Si in Fd-3m, ordered alloy with C on 1 of 8 Si sites, neutral Si7C cell of symmetry P-43m, in shear on (111) along [11-2], other stresses relaxed by r2SCAN => strain energy (at 1.4% shear strain) 0.8 meV/atom, strain energy (at 3.5% shear strain) 4.7 meV/atom, strain energy (at 7% shear strain) 17.9 meV/atom, strain energy (at 10.5% shear strain) 38.2 meV/atom, strain energy (at 14% shear strain) 63.6 meV/atom, strain energy (at 17.5% shear strain) 92.3 meV/atom
AlN in P63mc, ordered alloy with B on 1 of 6 Al sites, wurtzite structure, neutral Al5BN6 cell of symmetry P31m, in tension along [0001], other stresses relaxed by r2SCAN => strain energy (at 1% tensile strain) 1.1 meV/atom, strain energy (at 2.5% tensile strain) 7.1 meV/atom, strain energy (at 5% tensile strain) 28.1 meV/atom, strain energy (at 6.2% tensile strain) 43.6 meV/atom, strain energy (at 7.5% tensile strain) 61.8 meV/atom, strain energy (at 8.1% tensile strain) 71.6 meV/atom